{"compound": "CrV2ScN", "space_group": "P4/mmm", "method": "r²SCAN", "remark": "doubtful: the cells may be in different spin or electronic states, so their differences needn't come from the stated change", "enthalpy of formation [eV atom⁻¹]": -0.3}
{"compound": "Ga5P2As2Sb", "space_group": "R3m, #160", "system": "biaxial ε∥ = +0.5%, (10-10) plane", "method": "PBEsol", "energy difference ΔE with respect to the unstrained lattice [meV/atom]": 0.393, "mean in-plane stress σ∥ (positive = tensile) [GPa]": 0.627}
{"compound": "RbK2LaCl6", "space_group": "R3, #146", "system": "uniaxial strain ∥ [0001]: +3%", "method": "HSE06", "calculated Eg^dir [eV]": 6.691}
{"compound": "RuSn", "space_group": "P63/mmc, #194", "method": "PET-OMat-S (machine-learned potential)", "V/N [Å3/atom]": 20}
{"compound": "tetragonal FeSi2", "system": "uniaxial strain ∥ [001]: -1%", "method": "r²SCAN", "density of states N(E) averaged over approximately EF ± 0.2 eV [states/eV per atom]": 0.379, "average Fermi velocity [10⁵ m/s]": 2.594, "energy difference ΔE with respect to the unstrained lattice [meV/atom]": 1.744, "uniaxial stress (tension positive) [GPa]": -4.619}
{"compound": "Cu2Si2S3O3", "space_group": "Pmm2", "method": "LDA", "density of states N(E) averaged over approximately EF ± 0.4 eV [states/eV per atom]": 0.412, "largest local magnetic moment (spin contribution) [Bohr magnetons]": 0.000}
{"compound": "Ge2Sn4Se5Te", "space_group": "P3m1, #156", "system": "biaxial ε∥ = -0.5%, (11-20) plane", "method": "N12", "remark": "without LO-TO splitting", "highest Γ-point phonon frequency [cm^-1]": 176}
{"compound": "Zr2Hf3Ir", "space_group": "R-3m, #166", "method": "PBEsol", "V/N [Å3/atom]": 21}
{"compound": "Mg3CuGa3Ge2", "space_group": "P-62m", "method": "PBEsol", "V/N [Å3/atom]": 17}
{"compound": "In3Al2As2Sb3", "space_group": "Imm2, #44", "method": "HISS+SOC", "calculated band-gap energy [eV]": 0.9}
{"compound": "MgHfSiO5", "space_group": "C2/c", "method": "r²SCAN+D3(BJ)-ATM", "calculated Eg^dir [eV]": 5.178}
{"compound": "BaSbO2Cl", "space_group": "Cmcm, #63", "method": "GAM", "static k value": 13}